Computed values

AgMgGaTe3 (C222_1) (temperature: 300, mass of: Ag, mass: 63.5) was studied in Boltzmann equation in r2SCAN+rVV10, with Ag's mass set to 63.5, where its off-diagonal share of the phonon thermal conductivity at room temperature from r2SCAN Boltzmann transport with one atomic species assigned a different mass equals 3.96 %, its 4-phonon to total scattering rate ratio τ_4ph⁻¹/τ_tot⁻¹ for heat-carrying modes with one element's mass rescaled (phonon BTE, r2SCAN, 300 K) equals 22.2 %, its phonon MFP at 50% κL accumulation at room temperature from the r2SCAN BTE with the atomic mass of one element modified equals 91.8 nm, its lattice thermal conductivity along the a axis at room temperature from the Boltzmann transport equation in r2SCAN with the atomic mass of one element changed equals 2.53 W/m·K, its b-axis lattice thermal conductivity at room temperature (BTE, r2SCAN) with the atomic mass of one element changed equals 2.09 W/m·K and its κL along c at room temperature (r2SCAN BTE, mass of one atomic species changed) equals 2.83 W/m·K.

arsenopyrite-type RuSbTe (temperature: 300, mass of: Te, mass: 64.0) was studied in Boltzmann equation in r2SCAN, with Te's mass set to 64, where its off-diagonal share of the phonon thermal conductivity at room temperature from r2SCAN Boltzmann transport with one atomic species assigned a different mass equals 0.51 %, its 4-phonon to total scattering rate ratio τ_4ph⁻¹/τ_tot⁻¹ for heat-carrying modes with one element's mass rescaled (phonon BTE, r2SCAN, 300 K) equals 2.8 %, its phonon MFP at 50% κL accumulation at room temperature from the r2SCAN BTE with the atomic mass of one element modified equals 87.3 nm, its lattice thermal conductivity along the a axis at room temperature from the Boltzmann transport equation in r2SCAN with the atomic mass of one element changed equals 16.98 W/m·K, its b-axis lattice thermal conductivity at room temperature (BTE, r2SCAN) with the atomic mass of one element changed equals 17.44 W/m·K and its κL along c at room temperature (r2SCAN BTE, mass of one atomic species changed) equals 17.79 W/m·K.

Within Boltzmann equation in r2SCAN, with Mg's mass set to 6, MgAl2O4 (P2_1/m) (temperature: 300, mass of: Mg, mass: 6.0) is found to have an off-diagonal share of the phonon thermal conductivity at room temperature from r2SCAN Boltzmann transport with one atomic species assigned a different mass of 9.79 %, a 4-phonon to total scattering rate ratio τ_4ph⁻¹/τ_tot⁻¹ for heat-carrying modes with one element's mass rescaled (phonon BTE, r2SCAN, 300 K) of 13.0 %, a phonon MFP at 50% κL accumulation at room temperature from the r2SCAN BTE with the atomic mass of one element modified of 62.9 nm, a lattice thermal conductivity along the a axis at room temperature from the Boltzmann transport equation in r2SCAN with the atomic mass of one element changed of 13.86 W/m·K, a b-axis lattice thermal conductivity at room temperature (BTE, r2SCAN) with the atomic mass of one element changed of 10.40 W/m·K and a κL along c at room temperature (r2SCAN BTE, mass of one atomic species changed) of 6.39 W/m·K.

Within Boltzmann equation in r2SCAN, with Te's mass set to 79, NaSmTe2 (R-3m) (temperature: 300, mass of: Te, mass: 79.0) is found to have an off-diagonal share of the phonon thermal conductivity at room temperature from r2SCAN Boltzmann transport with one atomic species assigned a different mass of 6.00 %, a 4-phonon to total scattering rate ratio τ_4ph⁻¹/τ_tot⁻¹ for heat-carrying modes with one element's mass rescaled (phonon BTE, r2SCAN, 300 K) of 15.0 %, a phonon MFP at 50% κL accumulation at room temperature from the r2SCAN BTE with the atomic mass of one element modified of 13.9 nm, a lattice thermal conductivity along the a axis at room temperature from the Boltzmann transport equation in r2SCAN with the atomic mass of one element changed of 2.35 W/m·K, a b-axis lattice thermal conductivity at room temperature (BTE, r2SCAN) with the atomic mass of one element changed of 2.35 W/m·K and a κL along c at room temperature (r2SCAN BTE, mass of one atomic species changed) of 0.95 W/m·K.

MgBe2Te3 (Cc) (temperature: 300, mass of: Mg, mass: 112.4) was studied in Boltzmann equation in r2SCAN, with Mg's mass set to 112.4, where its off-diagonal share of the phonon thermal conductivity at room temperature from r2SCAN Boltzmann transport with one atomic species assigned a different mass equals 1.19 %, its 4-phonon to total scattering rate ratio τ_4ph⁻¹/τ_tot⁻¹ for heat-carrying modes with one element's mass rescaled (phonon BTE, r2SCAN, 300 K) equals 6.6 %, its phonon MFP at 50% κL accumulation at room temperature from the r2SCAN BTE with the atomic mass of one element modified equals 160.5 nm, its lattice thermal conductivity along the a axis at room temperature from the Boltzmann transport equation in r2SCAN with the atomic mass of one element changed equals 8.33 W/m·K, its b-axis lattice thermal conductivity at room temperature (BTE, r2SCAN) with the atomic mass of one element changed equals 7.83 W/m·K and its κL along c at room temperature (r2SCAN BTE, mass of one atomic species changed) equals 8.38 W/m·K.

RbV3O8 (P2_1/m) (temperature: 300, mass of: Rb, mass: 204.4) was studied in Boltzmann equation in r2SCAN, with Rb's mass set to 204.4, where its off-diagonal share of the phonon thermal conductivity at room temperature from r2SCAN Boltzmann transport with one atomic species assigned a different mass equals 24.00 %, its 4-phonon to total scattering rate ratio τ_4ph⁻¹/τ_tot⁻¹ for heat-carrying modes with one element's mass rescaled (phonon BTE, r2SCAN, 300 K) equals 10.0 %, its phonon MFP at 50% κL accumulation at room temperature from the r2SCAN BTE with the atomic mass of one element modified equals 2.5 nm, its lattice thermal conductivity along the a axis at room temperature from the Boltzmann transport equation in r2SCAN with the atomic mass of one element changed equals 1.71 W/m·K, its b-axis lattice thermal conductivity at room temperature (BTE, r2SCAN) with the atomic mass of one element changed equals 1.56 W/m·K and its κL along c at room temperature (r2SCAN BTE, mass of one atomic species changed) equals 0.62 W/m·K.

scheelite-type YAsO4 (temperature: 300, grain: 20, mass of: Y, mass: 175.0) was studied in Boltzmann equation in r2SCAN, with Y's mass set to 175, where its off-diagonal share of the phonon thermal conductivity at room temperature from r2SCAN Boltzmann transport with one atomic species assigned a different mass equals 2.38 %, its 4-phonon to total scattering rate ratio τ_4ph⁻¹/τ_tot⁻¹ for heat-carrying modes with one element's mass rescaled (phonon BTE, r2SCAN, 300 K) equals 2.7 %, its phonon MFP at 50% κL accumulation at room temperature from the r2SCAN BTE with the atomic mass of one element modified equals 49.2 nm, its lattice thermal conductivity along the a axis at room temperature from the Boltzmann transport equation in r2SCAN with the atomic mass of one element changed equals 9.87 W/m·K, its b-axis lattice thermal conductivity at room temperature (BTE, r2SCAN) with the atomic mass of one element changed equals 9.87 W/m·K and its κL along c at room temperature (r2SCAN BTE, mass of one atomic species changed) equals 6.84 W/m·K.

Zn2Sn2AsP3 (C2) (temperature: 300, mass of: Zn, mass: 215.5) was studied in Boltzmann equation in r2SCAN, with Zn's mass set to 215.5, where its off-diagonal share of the phonon thermal conductivity at room temperature from r2SCAN Boltzmann transport with one atomic species assigned a different mass equals 0.31 %, its 4-phonon to total scattering rate ratio τ_4ph⁻¹/τ_tot⁻¹ for heat-carrying modes with one element's mass rescaled (phonon BTE, r2SCAN, 300 K) equals 8.2 %, its phonon MFP at 50% κL accumulation at room temperature from the r2SCAN BTE with the atomic mass of one element modified equals 424.2 nm, its lattice thermal conductivity along the a axis at room temperature from the Boltzmann transport equation in r2SCAN with the atomic mass of one element changed equals 13.63 W/m·K, its b-axis lattice thermal conductivity at room temperature (BTE, r2SCAN) with the atomic mass of one element changed equals 12.62 W/m·K and its κL along c at room temperature (r2SCAN BTE, mass of one atomic species changed) equals 13.56 W/m·K.

Ga4GeAs2Te (I-42m) (temperature: 300, mass of: Te, mass: 77.2) was studied in Boltzmann equation in r2SCAN+rVV10, with Te's mass set to 77.2, where its off-diagonal share of the phonon thermal conductivity at room temperature from r2SCAN Boltzmann transport with one atomic species assigned a different mass equals 0.84 %, its 4-phonon to total scattering rate ratio τ_4ph⁻¹/τ_tot⁻¹ for heat-carrying modes with one element's mass rescaled (phonon BTE, r2SCAN, 300 K) equals 10.0 %, its phonon MFP at 50% κL accumulation at room temperature from the r2SCAN BTE with the atomic mass of one element modified equals 152.9 nm, its lattice thermal conductivity along the a axis at room temperature from the Boltzmann transport equation in r2SCAN with the atomic mass of one element changed equals 19.66 W/m·K, its b-axis lattice thermal conductivity at room temperature (BTE, r2SCAN) with the atomic mass of one element changed equals 19.66 W/m·K and its κL along c at room temperature (r2SCAN BTE, mass of one atomic species changed) equals 17.81 W/m·K.

Within Boltzmann equation in r2SCAN+rVV10, with Ca's mass set to 87.6, BaCaSn (Pnma) (temperature: 300, mass of: Ca, mass: 87.6) is found to have an off-diagonal share of the phonon thermal conductivity at room temperature from r2SCAN Boltzmann transport with one atomic species assigned a different mass of 6.17 %, a 4-phonon to total scattering rate ratio τ_4ph⁻¹/τ_tot⁻¹ for heat-carrying modes with one element's mass rescaled (phonon BTE, r2SCAN, 300 K) of 7.7 %, a phonon MFP at 50% κL accumulation at room temperature from the r2SCAN BTE with the atomic mass of one element modified of 22.6 nm, a lattice thermal conductivity along the a axis at room temperature from the Boltzmann transport equation in r2SCAN with the atomic mass of one element changed of 1.40 W/m·K, a b-axis lattice thermal conductivity at room temperature (BTE, r2SCAN) with the atomic mass of one element changed of 1.84 W/m·K and a κL along c at room temperature (r2SCAN BTE, mass of one atomic species changed) of 1.49 W/m·K.

CdGa4As4S (R3m) (temperature: 300, mass of: Cd, mass: 65.4) was studied in Boltzmann equation in r2SCAN, with Cd's mass set to 65.4, where its off-diagonal share of the phonon thermal conductivity at room temperature from r2SCAN Boltzmann transport with one atomic species assigned a different mass equals 0.69 %, its 4-phonon to total scattering rate ratio τ_4ph⁻¹/τ_tot⁻¹ for heat-carrying modes with one element's mass rescaled (phonon BTE, r2SCAN, 300 K) equals 12.4 %, its phonon MFP at 50% κL accumulation at room temperature from the r2SCAN BTE with the atomic mass of one element modified equals 150.9 nm, its lattice thermal conductivity along the a axis at room temperature from the Boltzmann transport equation in r2SCAN with the atomic mass of one element changed equals 23.19 W/m·K, its b-axis lattice thermal conductivity at room temperature (BTE, r2SCAN) with the atomic mass of one element changed equals 23.19 W/m·K and its κL along c at room temperature (r2SCAN BTE, mass of one atomic species changed) equals 13.47 W/m·K.

Within Boltzmann equation in r2SCAN+rVV10, with Zn's mass set to 24.3, cubic ZnTe (temperature: 300, grain: 20, mass of: Zn, mass: 24.3) is found to have an off-diagonal share of the phonon thermal conductivity at room temperature from r2SCAN Boltzmann transport with one atomic species assigned a different mass of 1.05 %, a 4-phonon to total scattering rate ratio τ_4ph⁻¹/τ_tot⁻¹ for heat-carrying modes with one element's mass rescaled (phonon BTE, r2SCAN, 300 K) of 23.4 %, a phonon MFP at 50% κL accumulation at room temperature from the r2SCAN BTE with the atomic mass of one element modified of 152.0 nm, a lattice thermal conductivity along the a axis at room temperature from the Boltzmann transport equation in r2SCAN with the atomic mass of one element changed of 26.25 W/m·K, a b-axis lattice thermal conductivity at room temperature (BTE, r2SCAN) with the atomic mass of one element changed of 26.25 W/m·K and a κL along c at room temperature (r2SCAN BTE, mass of one atomic species changed) of 26.25 W/m·K.

Within Boltzmann equation in r2SCAN, with Mg's mass set to 1, MgB4 (Pnma) (temperature: 300, grain: 20, mass of: Mg, mass: 1.0) is found to have an off-diagonal share of the phonon thermal conductivity at room temperature from r2SCAN Boltzmann transport with one atomic species assigned a different mass of 0.56 %, a 4-phonon to total scattering rate ratio τ_4ph⁻¹/τ_tot⁻¹ for heat-carrying modes with one element's mass rescaled (phonon BTE, r2SCAN, 300 K) of 2.7 %, a phonon MFP at 50% κL accumulation at room temperature from the r2SCAN BTE with the atomic mass of one element modified of 158.0 nm, a lattice thermal conductivity along the a axis at room temperature from the Boltzmann transport equation in r2SCAN with the atomic mass of one element changed of 60.50 W/m·K, a b-axis lattice thermal conductivity at room temperature (BTE, r2SCAN) with the atomic mass of one element changed of 93.07 W/m·K and a κL along c at room temperature (r2SCAN BTE, mass of one atomic species changed) of 63.81 W/m·K.

NaSb3O4Cl2 (Amm2) (temperature: 300, mass of: Cl, mass: 127.0) was studied in Boltzmann equation in r2SCAN+rVV10, with Cl's mass set to 127, where its off-diagonal share of the phonon thermal conductivity at room temperature from r2SCAN Boltzmann transport with one atomic species assigned a different mass equals 12.23 %, its 4-phonon to total scattering rate ratio τ_4ph⁻¹/τ_tot⁻¹ for heat-carrying modes with one element's mass rescaled (phonon BTE, r2SCAN, 300 K) equals 14.2 %, its phonon MFP at 50% κL accumulation at room temperature from the r2SCAN BTE with the atomic mass of one element modified equals 11.4 nm, its lattice thermal conductivity along the a axis at room temperature from the Boltzmann transport equation in r2SCAN with the atomic mass of one element changed equals 3.12 W/m·K, its b-axis lattice thermal conductivity at room temperature (BTE, r2SCAN) with the atomic mass of one element changed equals 3.05 W/m·K and its κL along c at room temperature (r2SCAN BTE, mass of one atomic species changed) equals 1.28 W/m·K.

Within Boltzmann equation in r2SCAN, with Sr's mass set to 164.5, Sr5Ag2O8 (I4/mmm) (temperature: 300, mass of: Sr, mass: 164.5) is found to have an off-diagonal share of the phonon thermal conductivity at room temperature from r2SCAN Boltzmann transport with one atomic species assigned a different mass of 8.50 %, a 4-phonon to total scattering rate ratio τ_4ph⁻¹/τ_tot⁻¹ for heat-carrying modes with one element's mass rescaled (phonon BTE, r2SCAN, 300 K) of 10.2 %, a phonon MFP at 50% κL accumulation at room temperature from the r2SCAN BTE with the atomic mass of one element modified of 14.5 nm, a lattice thermal conductivity along the a axis at room temperature from the Boltzmann transport equation in r2SCAN with the atomic mass of one element changed of 3.55 W/m·K, a b-axis lattice thermal conductivity at room temperature (BTE, r2SCAN) with the atomic mass of one element changed of 3.55 W/m·K and a κL along c at room temperature (r2SCAN BTE, mass of one atomic species changed) of 4.71 W/m·K.

ordered Ge0.125Si0.875 (P-43m) (temperature: 300, mass of: Ge, mass: 28.1) was studied in Boltzmann equation in r2SCAN, with Ge's mass set to 28.1, where its off-diagonal share of the phonon thermal conductivity at room temperature from r2SCAN Boltzmann transport with one atomic species assigned a different mass equals 0.77 %, its 4-phonon to total scattering rate ratio τ_4ph⁻¹/τ_tot⁻¹ for heat-carrying modes with one element's mass rescaled (phonon BTE, r2SCAN, 300 K) equals 7.6 %, its phonon MFP at 50% κL accumulation at room temperature from the r2SCAN BTE with the atomic mass of one element modified equals 532.2 nm, its lattice thermal conductivity along the a axis at room temperature from the Boltzmann transport equation in r2SCAN with the atomic mass of one element changed equals 141.34 W/m·K, its b-axis lattice thermal conductivity at room temperature (BTE, r2SCAN) with the atomic mass of one element changed equals 141.34 W/m·K and its κL along c at room temperature (r2SCAN BTE, mass of one atomic species changed) equals 141.34 W/m·K.

Sc2(CN2)3 (R-3c) (temperature: 300, mass of: Sc, mass: 114.8) was studied in Boltzmann equation in r2SCAN, with Sc's mass set to 114.8, where its off-diagonal share of the phonon thermal conductivity at room temperature from r2SCAN Boltzmann transport with one atomic species assigned a different mass equals 8.23 %, its 4-phonon to total scattering rate ratio τ_4ph⁻¹/τ_tot⁻¹ for heat-carrying modes with one element's mass rescaled (phonon BTE, r2SCAN, 300 K) equals 34.2 %, its phonon MFP at 50% κL accumulation at room temperature from the r2SCAN BTE with the atomic mass of one element modified equals 19.2 nm, its lattice thermal conductivity along the a axis at room temperature from the Boltzmann transport equation in r2SCAN with the atomic mass of one element changed equals 3.69 W/m·K, its b-axis lattice thermal conductivity at room temperature (BTE, r2SCAN) with the atomic mass of one element changed equals 3.69 W/m·K and its κL along c at room temperature (r2SCAN BTE, mass of one atomic species changed) equals 5.99 W/m·K.

Within Boltzmann equation in r2SCAN, with Zn's mass set to 18.5, stannite CuZn2InS4 (I-42m) (temperature: 300, mass of: Zn, mass: 18.5) is found to have an off-diagonal share of the phonon thermal conductivity at room temperature from r2SCAN Boltzmann transport with one atomic species assigned a different mass of 1.62 %, a 4-phonon to total scattering rate ratio τ_4ph⁻¹/τ_tot⁻¹ for heat-carrying modes with one element's mass rescaled (phonon BTE, r2SCAN, 300 K) of 14.6 %, a phonon MFP at 50% κL accumulation at room temperature from the r2SCAN BTE with the atomic mass of one element modified of 192.4 nm, a lattice thermal conductivity along the a axis at room temperature from the Boltzmann transport equation in r2SCAN with the atomic mass of one element changed of 13.19 W/m·K, a b-axis lattice thermal conductivity at room temperature (BTE, r2SCAN) with the atomic mass of one element changed of 13.19 W/m·K and a κL along c at room temperature (r2SCAN BTE, mass of one atomic species changed) of 10.44 W/m·K.

Within Boltzmann equation in r2SCAN, with Mg's mass set to 112.4, chalcopyrite MgSnP2 (temperature: 300, mass of: Mg, mass: 112.4) is found to have an off-diagonal share of the phonon thermal conductivity at room temperature from r2SCAN Boltzmann transport with one atomic species assigned a different mass of 0.48 %, a 4-phonon to total scattering rate ratio τ_4ph⁻¹/τ_tot⁻¹ for heat-carrying modes with one element's mass rescaled (phonon BTE, r2SCAN, 300 K) of 11.8 %, a phonon MFP at 50% κL accumulation at room temperature from the r2SCAN BTE with the atomic mass of one element modified of 390.9 nm, a lattice thermal conductivity along the a axis at room temperature from the Boltzmann transport equation in r2SCAN with the atomic mass of one element changed of 24.52 W/m·K, a b-axis lattice thermal conductivity at room temperature (BTE, r2SCAN) with the atomic mass of one element changed of 24.52 W/m·K and a κL along c at room temperature (r2SCAN BTE, mass of one atomic species changed) of 26.67 W/m·K.

LuSnSbO6 (P312) (temperature: 300, grain: 20, mass of: Sn, mass: 69.7) was studied in Boltzmann equation in r2SCAN, with Sn's mass set to 69.7, where its off-diagonal share of the phonon thermal conductivity at room temperature from r2SCAN Boltzmann transport with one atomic species assigned a different mass equals 1.29 %, its 4-phonon to total scattering rate ratio τ_4ph⁻¹/τ_tot⁻¹ for heat-carrying modes with one element's mass rescaled (phonon BTE, r2SCAN, 300 K) equals 3.5 %, its phonon MFP at 50% κL accumulation at room temperature from the r2SCAN BTE with the atomic mass of one element modified equals 77.0 nm, its lattice thermal conductivity along the a axis at room temperature from the Boltzmann transport equation in r2SCAN with the atomic mass of one element changed equals 14.56 W/m·K, its b-axis lattice thermal conductivity at room temperature (BTE, r2SCAN) with the atomic mass of one element changed equals 14.56 W/m·K and its κL along c at room temperature (r2SCAN BTE, mass of one atomic species changed) equals 12.18 W/m·K.

CsLiCdTe2 (I-4m2) (temperature: 300, mass of: Cs, mass: 39.1) was studied in Boltzmann equation in r2SCAN+rVV10, with Cs's mass set to 39.1, where its off-diagonal share of the phonon thermal conductivity at room temperature from r2SCAN Boltzmann transport with one atomic species assigned a different mass equals 3.00 %, its 4-phonon to total scattering rate ratio τ_4ph⁻¹/τ_tot⁻¹ for heat-carrying modes with one element's mass rescaled (phonon BTE, r2SCAN, 300 K) equals 14.0 %, its phonon MFP at 50% κL accumulation at room temperature from the r2SCAN BTE with the atomic mass of one element modified equals 20.3 nm, its lattice thermal conductivity along the a axis at room temperature from the Boltzmann transport equation in r2SCAN with the atomic mass of one element changed equals 1.72 W/m·K, its b-axis lattice thermal conductivity at room temperature (BTE, r2SCAN) with the atomic mass of one element changed equals 1.72 W/m·K and its κL along c at room temperature (r2SCAN BTE, mass of one atomic species changed) equals 0.80 W/m·K.

Within Boltzmann equation in r2SCAN, with Cd's mass set to 24.3, Cd2GeSiP4 (I-4) (temperature: 300, mass of: Cd, mass: 24.3) is found to have an off-diagonal share of the phonon thermal conductivity at room temperature from r2SCAN Boltzmann transport with one atomic species assigned a different mass of 0.54 %, a 4-phonon to total scattering rate ratio τ_4ph⁻¹/τ_tot⁻¹ for heat-carrying modes with one element's mass rescaled (phonon BTE, r2SCAN, 300 K) of 7.5 %, a phonon MFP at 50% κL accumulation at room temperature from the r2SCAN BTE with the atomic mass of one element modified of 235.8 nm, a lattice thermal conductivity along the a axis at room temperature from the Boltzmann transport equation in r2SCAN with the atomic mass of one element changed of 21.53 W/m·K, a b-axis lattice thermal conductivity at room temperature (BTE, r2SCAN) with the atomic mass of one element changed of 21.53 W/m·K and a κL along c at room temperature (r2SCAN BTE, mass of one atomic species changed) of 22.42 W/m·K.

ThSiO4 (I41/amd) (temperature: 300, mass of: Si, mass: 72.6) was studied in Boltzmann equation in r2SCAN, with Si's mass set to 72.6, where its off-diagonal share of the phonon thermal conductivity at room temperature from r2SCAN Boltzmann transport with one atomic species assigned a different mass equals 2.00 %, its 4-phonon to total scattering rate ratio τ_4ph⁻¹/τ_tot⁻¹ for heat-carrying modes with one element's mass rescaled (phonon BTE, r2SCAN, 300 K) equals 4.0 %, its phonon MFP at 50% κL accumulation at room temperature from the r2SCAN BTE with the atomic mass of one element modified equals 75.0 nm, its lattice thermal conductivity along the a axis at room temperature from the Boltzmann transport equation in r2SCAN with the atomic mass of one element changed equals 13.32 W/m·K, its b-axis lattice thermal conductivity at room temperature (BTE, r2SCAN) with the atomic mass of one element changed equals 13.32 W/m·K and its κL along c at room temperature (r2SCAN BTE, mass of one atomic species changed) equals 17.04 W/m·K.

Within Boltzmann equation in r2SCAN+rVV10, with Zn's mass set to 112.4, AgZn2GaSe4 (Cm) (temperature: 300, grain: 20, mass of: Zn, mass: 112.4) is found to have an off-diagonal share of the phonon thermal conductivity at room temperature from r2SCAN Boltzmann transport with one atomic species assigned a different mass of 9.00 %, a 4-phonon to total scattering rate ratio τ_4ph⁻¹/τ_tot⁻¹ for heat-carrying modes with one element's mass rescaled (phonon BTE, r2SCAN, 300 K) of 29.0 %, a phonon MFP at 50% κL accumulation at room temperature from the r2SCAN BTE with the atomic mass of one element modified of 9.1 nm, a lattice thermal conductivity along the a axis at room temperature from the Boltzmann transport equation in r2SCAN with the atomic mass of one element changed of 1.03 W/m·K, a b-axis lattice thermal conductivity at room temperature (BTE, r2SCAN) with the atomic mass of one element changed of 1.59 W/m·K and a κL along c at room temperature (r2SCAN BTE, mass of one atomic species changed) of 0.98 W/m·K.